DFT results

* substitutional C on the Si sublattice with added H, close to the interface of SiO2 on Si(001) (model 3), d_int = 3.6 Å (in Si, from interface #1): TASK (remark: one site in one model; one charge is only metastable; the same calculation in HSE06 missed its lab check) +1/0 CTL with respect to the VBM of Si -0.30 eV
* interstitial H near the interfaces of the HfO2/SiO2 stack on Si(001), d = 4.8 Å into a-HfO2 from the first SiO2/HfO2 interface (interface 2), 1×O in the +1 state, 3×Hf in the -1 state: HISS (remark: one site in one model; one charge is only metastable; the H stays a proton, with its electrons on the stack's own atoms; the same calculation in HSE06 missed its lab check) +1/0 CTL with respect to the VBM of Si 1.71 eV, 0/-1 CTL with respect to the VBM of Si -1.01 eV
* near-interface H interstitial in Si3N4/Si(111), within amorphous Si3N4, 0.6 Å off interface 1, attached to 1 N in charge state q = +1, to 1 Si in charge state q = -1: HISS (remark: one site in one model; one charge is only metastable; its rebonding leaves an atom further out short of a bond; its depth differs with its charge; the same calculation in HSE06 missed its lab check) +1/0 CTL with respect to the VBM of Si 3.82 eV
* V_O + 2H defect close to the Si4O5N2/Si(001) interface, d_int = 1.5 Å (in a-Si4O5N2, from interface #1): r2SCAN (remark: one site in one model; a metastable level in HSE06; the passivant doesn't stay bonded at the defect; its depth differs with its charge; the same calculation in HSE06 missed its lab check) +2/+1 CTL with respect to the VBM of Si 0.48 eV
* silicon vacancy close to the Si(001)/Si2N2O interface, 0.9 Å into the Si from interface 1, at a site bonded to 2 N + 2 Si: HSE06 (remark: one site in one model; one charge is only metastable; a nearby site is lower; a lower state of another sort isn't counted; includes a wider rearrangement of the stack; the carrier is trapped on other atoms nearby; its rebonding leaves an atom further out short of a bond; this method missed its lab check) -1/-2 CTL with respect to the VBM of Si 1.21 eV, E_CBM(Si) − ε(-1/-2) -0.09 eV, ε(-1/-2) − E_VBM, a-Si2N2O 2.71 eV, E_CBM(a-Si2N2O) − ε(-1/-2) 2.29 eV